Crystal  Case  Functional  Remark  Result
TiN(111) terminated by a full O overlayer where the next N plane would sit, with one H per three O  reaction O-H* + Ru(PhEt)(Et-chd) → O-Ru(PhEt)(Et-chd·H)* (Ru(PhEt)(Et-chd) = (1-ethyl-1,4-cyclohexadiene)(ethylbenzene)ruthenium), 0.93 nm² slab cell, gas phase at 10 Pa  transition-state theory on r²SCAN+rVV10  this method missed its lab check on sticking probabilities; a higher saddle may lie on the way; crowded by its periodic images; with estimated vibrations  log10 A (s⁻¹), reaction from the adsorbed state, 250 °C 10.5; log10 of the forward rate constant from the adsorbed state (s⁻¹) at 250 °C -6.1
clean (110) facet of Cu  reaction Ru(tmm)(CO)3 → Ru(tmm)(CO)2* + CO* (Ru(tmm)(CO)3 = tricarbonyl(trimethylenemethane)ruthenium) at a full inhibitor layer of aniline (bound by aniline → C6H6N* + ½ H2; 3.7 per nm²), less one molecule per cell,, supercell area of 1.08 nm²  optB88-vdW//r²SCAN+rVV10  not checked against measurements; the inhibitors move aside, over an unknown barrier  energy change of reaction from isolated reactants to adsorbed products -0.30 eV
non-crystalline HfO2 with 6.7 surface OH groups per square nanometer  reaction [C5H7O2]* + HfCpCl3 → Cl* + [C5H7O2]Hf(C5H5)Cl2* (HfCpCl3 = trichloro(cyclopentadienyl)hafnium) at a full inhibitor layer of acetylacetone (enol) (bound by Hacac + OH* → C5H7O2* + H2O; 3.3 per nm²), supercell area of 1.19 nm²  r²SCAN+rVV10  not checked against measurements; in the adsorbed product the ligand only bridges to the surface; one patch of a glass that a learned potential made  energy change of reaction from isolated reactants to adsorbed products -0.15 eV
clean (110) facet of W  reaction [C4H9S]* + AlEt3 → Et* + [C4H9S]AlEt2 (AlEt3 = triethylaluminium) at a full inhibitor layer of butanethiol (bound by BuSH → C4H9S* + ½ H2; 6.1 per nm²), less one molecule per cell,, 1.48 nm² slab cell, gas phase at 10 Pa  transition-state theory on r²SCAN+rVV10  not checked against measurements; from a constrained structure, not a true saddle; the reference layer relaxed to a lower form; with estimated vibrations  log10 A (s⁻¹), reaction from the adsorbed state, 250 °C 10.1; log10 of the forward rate constant from the adsorbed state (s⁻¹) at 250 °C 0.4
non-crystalline SiO2 with 4.1 surface OH groups per square nanometer  bis(ethylcyclopentadienyl)ruthenium adsorbed on a full inhibitor layer of octylphosphonic acid (bound by OctPO3H2 + OH* → PC8H18O3* + H2O; 4.1 per nm²), less one molecule per cell,, supercell area of 1.45 nm²  r²SCAN+rVV10  one patch of a glass that a learned potential made; the reference layer relaxed to a lower form; the slab has a lower form  shortest H···H distance between the molecule and an inhibitor 2.15 Å; h(Ru) of the precursor above the uppermost heavy atom of the unperturbed layer 1.2 Å; net Bader charge of the adsorbed molecule 0.01 e
clean (0001) facet of Ru  trihydrido(trimethylamine)aluminium adsorbed on a full inhibitor layer of butanethiol (bound by BuSH → C4H9S* + ½ H2; 5.7 per nm²), supercell area of 1.57 nm²  r²SCAN+rVV10  -  nearest-neighbour distance from the molecule's Al to inhibitor H 3.06 Å; h(Al) of the precursor above the uppermost heavy atom of the unperturbed layer 2.1 Å; net Bader charge of the adsorbed molecule 0.03 e